DFT results

Al3As2Sb [Cm] (+1% biaxial strain in the (001) plane) was studied in r2SCAN, where its electron band mass equals 0.35 m₀.